Calculated properties

5-layer stack of WS2 in AbA BcB CaC AbA BaB stacking, sites lettered from the bottom, anions in capitals; optB86b-vdW (remark: not checked against measurements); interlayer distance between the facing atomic planes of layers 1 and 2 from the bottom: 3.066 Å; interlayer distance between the facing atomic planes of layers 2 and 3 from the bottom: 3.065 Å; interlayer distance between the facing atomic planes of layers 3 and 4 from the bottom: 3.065 Å; interlayer distance between the facing atomic planes of layers 4 and 5 from the bottom: 3.074 Å
a stack of WS2, MoS2 and WS2 (bottom to top) in AbA CaC AcA stacking, sites lettered from the bottom, anions in capitals, strained to a common lattice; rev-vdW-DF2 (remark: not checked against measurements); interlayer distance between the facing atomic planes of layers 1 and 2 from the bottom: 3.036 Å; interlayer distance between the facing atomic planes of layers 2 and 3 from the bottom: 3.049 Å
5-layer MoS$_2$ with AbA BcB AbA BcB AbA stacking, sites lettered from the bottom, anions in capitals; LDA (remark: not checked against measurements); interlayer distance between the facing atomic planes of layers 1 and 2 from the bottom: 2.889 Å; interlayer distance between the facing atomic planes of layers 2 and 3 from the bottom: 2.900 Å; interlayer distance between the facing atomic planes of layers 3 and 4 from the bottom: 2.900 Å; interlayer distance between the facing atomic planes of layers 4 and 5 from the bottom: 2.889 Å
4-layer WSe$_2$ slab with stacking order AbA-BcB-AbA-BaB, sites lettered from the bottom, anions in capitals; optB86b-vdW (remark: not checked against measurements); interlayer distance between the facing atomic planes of layers 1 and 2 from the bottom: 3.198 Å; interlayer distance between the facing atomic planes of layers 2 and 3 from the bottom: 3.199 Å; interlayer distance between the facing atomic planes of layers 3 and 4 from the bottom: 3.189 Å
stack of α-In2Se3 (fourfold side down), α-In2Se3 (fourfold side up) and α-In2Se3 (fourfold side down) (bottom to top) in AbBcA CbAaC BcCaB stacking, sites lettered from the bottom, anions in capitals; r²SCAN+rVV10 (remark: not checked against measurements); interlayer distance between the facing atomic planes of layers 1 and 2 from the bottom: 3.064 Å; interlayer distance between the facing atomic planes of layers 2 and 3 from the bottom: 3.129 Å
an 8-layer stack of H-MoTe2 in AbA BcB CaC AbA BcB CaC AbA BcB stacking, sites lettered from the bottom, anions in capitals; rev-vdW-DF2 (remark: not checked against measurements); interlayer distance between the facing atomic planes of layers 1 and 2 from the bottom: 3.442 Å; interlayer distance between the facing atomic planes of layers 2 and 3 from the bottom: 3.448 Å; interlayer distance between the facing atomic planes of layers 3 and 4 from the bottom: 3.450 Å; interlayer distance between the facing atomic planes of layers 4 and 5 from the bottom: 3.451 Å; interlayer distance between the facing atomic planes of layers 5 and 6 from the bottom: 3.450 Å; interlayer distance between the facing atomic planes of layers 6 and 7 from the bottom: 3.448 Å
a 5-layer stack of BN in Ab Bc Ca Bc Ab stacking, sites lettered from the bottom, anions in capitals; LDA (remark: not checked against measurements); interlayer distance between the facing atomic planes of layers 1 and 2 from the bottom: 3.228 Å; interlayer distance between the facing atomic planes of layers 2 and 3 from the bottom: 3.232 Å; interlayer distance between the facing atomic planes of layers 3 and 4 from the bottom: 3.232 Å; interlayer distance between the facing atomic planes of layers 4 and 5 from the bottom: 3.228 Å
a stack of MoSe2, MoSe2 and WSe2 (bottom to top) in AbA BcB CaC stacking, sites lettered from the bottom, anions in capitals, strained to a common lattice; rev-vdW-DF2 (remark: not checked against measurements); interlayer distance between the facing atomic planes of layers 1 and 2 from the bottom: 3.155 Å; interlayer distance between the facing atomic planes of layers 2 and 3 from the bottom: 3.173 Å
a 3-layer stack of GaS in AbbA CaaC AbbA stacking, sites lettered from the bottom, anions in capitals; LDA (remark: not checked against measurements); interlayer distance between the facing atomic planes of layers 1 and 2 from the bottom: 3.016 Å; interlayer distance between the facing atomic planes of layers 2 and 3 from the bottom: 3.016 Å
3-layer MoSe$_2$ with AbA CaC AcA stacking, sites lettered from the bottom, anions in capitals; rev-vdW-DF2 (remark: not checked against measurements); interlayer distance between the facing atomic planes of layers 1 and 2 from the bottom: 3.158 Å; interlayer distance between the facing atomic planes of layers 2 and 3 from the bottom: 3.166 Å